Crystal & Symmetry & Theory & ΔE_mix vs. P21/m YMoN3 and P21/m LaMoN3 [meV/atom] \\
\hline
LaYMo2N6 & Pm & HSE06 & 17.57 \\